DFT results

Calculations on Sc₂TlO₄F (C2/m) with DFT (PBEsol) yield a bulk modulus K of 151 GPa. With r2SCAN meta-GGA, we obtain for Fr₂CuAgTiS₄ (C222) an electron effective mass of 0.93 m₀. With optB86b-vdW, we obtain for the Mn-Co compound MnCo (Pmma) (8 GPa) an electronic DOS in a window of about ±0.2 eV centered on the Fermi energy of 0.970 states/eV per atom and a mean Fermi speed of 2.844 10⁵ m/s. With SevenNet-l3i5 (machine-learned potential), we obtain for VCu3 (Pm-3m) a formation energy per atom of 0.3 eV per atom. Calculations on the hafnium molybdenum germanide HfMoGe (Pnma) with DFT-LDA yield an electronic DOS in a window of about ±0.4 eV centered on the Fermi energy of 0.474 states/eV per atom. With PBEsol on HSE06 bands + SOC, we obtain for ScGaN2 (R-3m) (remark: doubtful: the k-mesh, or the interpolation on it, may be too coarse) a basal-plane hole mobility at 300 K of 47.48 cm² V⁻¹ s⁻¹, an out-of-plane (c-axis) hole mobility at 300 K of 235.1 cm² V⁻¹ s⁻¹, a longitudinal hole mobility μh (along the stress, T = 300 K) of 47.48 cm² V⁻¹ s⁻¹ and a μp (⊥ stress, avg., 300 K) of 141.3 cm² V⁻¹ s⁻¹. Calculations on SrCaNCl (R-3m) with DFT-LDA yield a C33 of 115.7 GPa, a C44 of 39.77 GPa, a Poisson's ratio (Voigt–Reuss–Hill average) of 0.245, a longitudinal sound speed in the polycrystalline material of 5.698 km s⁻¹, a speed of sound (shear waves, polycrystal) of 3.310 km s⁻¹ and a Debye temperature from elastic constants of 405.4 K. Calculations on KLi2P (R-3m) with PET-OMat-S (machine-learned potential) (remark: without LO-TO splitting) yield a maximum zone-center phonon frequency (no LO-TO splitting) of 451 cm-1.